Task: estimate the LAK on r2SCAN geometries result for a Zn atom (bonded to 4 O; 3.96 Å from the defect) at an O vacancy (charge +2; the missing O was bonded to 2 In and 1 Zn; nearest metals In at 2.0 Å, In at 2.1 Å, Zn at 2.8 Å, Zn at 3.5 Å and Ga at 3.6 Å) in glassy InGaZnO4 (remark: such values missed their lab check; a learned potential made the glass; includes a lasting rearrangement of the glass).
Answer: ⁶⁷Zn C_Q 33.0 MHz